| crystal | symmetry | functional | remark | result |
|---|---|---|---|---|
| Bi₄In₂S₉ | P3̄c1 | r2SCAN+rVV10 | - | Wulff shape elongation 1; flatness of the equilibrium crystal habit 1.11; percentage area of the main crystallographic form in the equilibrium habit 32 %; area-weighted mean surface energy from the Wulff construction 0.41 J m⁻²; formation energy at a particle size of 5 nm -0.411 eV/atom; equilibrium morphology sphericity 0.92 |
| TiW3 | Immm | DFT-r2SCAN | - | Wulff shape elongation 1; flatness of the equilibrium crystal habit 1.02; area-weighted mean surface energy from the Wulff construction 3.21 J m⁻²; formation energy at a particle size of 5 nm 0.342 eV/atom; equilibrium morphology sphericity 0.95 |
| Sc₄TiN₅ | I4/mmm | DFT-r2SCAN | - | Wulff shape elongation 1.01; flatness of the equilibrium crystal habit 1; area-weighted mean surface energy from the Wulff construction 1.33 J m⁻²; formation energy at a particle size of 5 nm -1.987 eV/atom; equilibrium morphology sphericity 0.81 |
| V5W4S | Cmcm | DFT-r2SCAN | - | Wulff shape elongation 1; flatness of the equilibrium crystal habit 1.27; percentage area of the main crystallographic form in the equilibrium habit 27 %; area-weighted mean surface energy from the Wulff construction 2.70 J m⁻²; formation energy at a particle size of 5 nm 0.048 eV/atom; equilibrium morphology sphericity 0.93 |
| Zr₄Nb₄Si₈Sb₄Se₃S | P4mm | DFT-r2SCAN | - | Wulff shape elongation 1; flatness of the equilibrium crystal habit 9.52; percentage area of the main crystallographic form in the equilibrium habit 83 %; area-weighted mean surface energy from the Wulff construction 0.37 J m⁻²; equilibrium morphology sphericity 0.46 |
| CsTi24Ta6Ga9C18O6 | P-62m | DFT-r2SCAN | - | Wulff shape elongation 1; flatness of the equilibrium crystal habit 5.98; percentage area of the main crystallographic form in the equilibrium habit 77 %; area-weighted mean surface energy from the Wulff construction 0.60 J m⁻²; formation energy at a particle size of 5 nm -1.105 eV/atom; equilibrium morphology sphericity 0.56 |
| RbAl₆Si₂F₂₇ | R32 | DFT-r2SCAN | with most of the surface rearranged | Wulff shape elongation 1; flatness of the equilibrium crystal habit 1.58; percentage area of the main crystallographic form in the equilibrium habit 47 %; area-weighted mean surface energy from the Wulff construction 0.58 J m⁻²; formation energy at a particle size of 5 nm -3.627 eV/atom; equilibrium morphology sphericity 0.83 |
| orthorhombic PrAlO₃ | - | DFT-r2SCAN | - | Wulff shape elongation 1; flatness of the equilibrium crystal habit 1.06; percentage area of the main crystallographic form in the equilibrium habit 39 %; area-weighted mean surface energy from the Wulff construction 1.66 J m⁻²; formation energy at a particle size of 5 nm -3.416 eV/atom; equilibrium morphology sphericity 0.96 |